First-principles data

We ran r2SCAN+rVV10 on a w-AlN(0001) capacitor (Pt(111) electrodes, shorted, V = 0) (8 cation planes thick, fcc Pt strained to fit the film, abrupt single-domain model, with 2/3 N added for each outermost cation at its top interface, polarized away from the top interface, planes counted from the interface that the polarization points away from) (remark: not checked against measurements; an electrode reconstructed) and found that its out-of-plane polar cation-anion offset in cation plane 7 is 0.58 Å and its out-of-plane polar cation-anion offset in cation plane 8 is 0.63 Å. We ran r2SCAN+rVV10 on a shorted capacitor of tetragonal (P4mm) PbTiO3 (001) between Co-ended CoAl(001) electrodes (16 cation planes thick, ending in TiO2 below and PbO above, CsCl-type CoAl strained to fit the film, abrupt single-domain model, polarized away from the top interface, planes counted from the interface that the polarization points away from) (remark: not checked against measurements) and found that its out-of-plane polar cation-anion offset in cation plane 7 is 0.37 Å, its out-of-plane polar cation-anion offset in cation plane 8 is 0.29 Å, its out-of-plane polar cation-anion offset in cation plane 9 is 0.37 Å, its out-of-plane polar cation-anion offset in cation plane 10 is 0.29 Å, its out-of-plane polar cation-anion offset in cation plane 11 is 0.37 Å and its out-of-plane polar cation-anion offset in cation plane 12 is 0.28 Å. We ran r2SCAN+rVV10 on a shorted capacitor of polar (Pca21) Hf0.5Zr0.5O2 (001) between RuAl(110) electrodes (8 cation planes thick, ordered alloy, CsCl-type RuAl strained to fit the film, abrupt single-domain model, polarization counted from cubic fluorite, with 1/2 O added and 1/2 H added for each outermost cation at its top interface, polarized away from the top interface, planes counted from the interface that the polarization points away from) (remark: not checked against measurements) and found that its out-of-plane polar cation-anion offset in cation plane 7 is 0.31 Å. When a wurtzite-type Ga0.67Sc0.33N(0001) capacitor with Ti-terminated TiC(111) electrodes at zero bias (8 cation planes, ordered alloy with zigzag minority-cation chains, rock-salt TiC in-plane strained to the film, monodomain, layers counted from the interface that P points away from) is calculated with r2SCAN+rVV10 (remark: not checked against measurements; the electrode is strained by up to 6.3%; an interface reacted), the out-of-plane polar cation-anion offset in cation plane 7 is 0.56 Å and the out-of-plane polar cation-anion offset in cation plane 8 is -1.32 Å. We ran r2SCAN+rVV10 on a wurtzite-type Al0.67Sc0.33N(0001) capacitor with Ti-terminated TiN(111) electrodes at zero bias (8 cation planes thick, ordered alloy with zigzag chains of the rarer cation, rock-salt TiN strained to fit the film, abrupt single-domain model, polarized from bottom to top, with one added N atom in the layer of cation plane 7 from the bottom, one per 55 Å², neutral cell, planes counted from the interface that the polarization points away from) (remark: not checked against measurements; the electrode is strained by up to 5.6%; the defect may be spread over several sites) and found that its out-of-plane polar cation-anion offset in cation plane 7 is 0.48 Å and its out-of-plane polar cation-anion offset in cation plane 8 is 0.33 Å. We ran r2SCAN+rVV10 on a short-circuited Ir(001)/PbZr0.5Ti0.5O3(001)/Ir(001) capacitor with a tetragonal P4mm film (17 cation planes thick, ending in (Zr,Ti)O2, ordered alloy, fcc Ir strained to fit the film, abrupt single-domain model, planes counted from the interface that the polarization points away from) (remark: not checked against measurements) and found that its out-of-plane polar cation-anion offset in cation plane 7 is 0.32 Å, its out-of-plane polar cation-anion offset in cation plane 8 is 0.42 Å, its out-of-plane polar cation-anion offset in cation plane 9 is 0.32 Å, its out-of-plane polar cation-anion offset in cation plane 10 is 0.42 Å, its out-of-plane polar cation-anion offset in cation plane 11 is 0.32 Å and its out-of-plane polar cation-anion offset in cation plane 12 is 0.42 Å. We ran r2SCAN+rVV10 on a wurtzite-type Zn0.67Mg0.33O(0001) capacitor with Ir-terminated IrAl(001) electrodes at zero bias (8 cation planes thick, ordered alloy with zigzag chains of the rarer cation, CsCl-type IrAl strained to fit the film, abrupt single-domain model, planes numbered from the interface P points away from) (remark: not checked against measurements; the electrode is strained by up to 6.2%) and found that its out-of-plane polar cation-anion offset in cation plane 7 is 0.62 Å and its out-of-plane polar cation-anion offset in cation plane 8 is 0.70 Å. When a w-Al0.67Sc0.33N(0001) capacitor (Mo(110) electrodes, shorted, V = 0) (8 cation planes thick, ordered alloy with zigzag chains of the rarer cation, bcc Mo strained to fit the film, abrupt single-domain model, with 1/3 H added for each outermost cation at its top interface, polarized toward the top interface, planes counted from the interface that the polarization points away from) is calculated with r2SCAN+rVV10 (remark: not checked against measurements), the out-of-plane polar cation-anion offset in cation plane 7 is 0.51 Å and the out-of-plane polar cation-anion offset in cation plane 8 is 0.55 Å.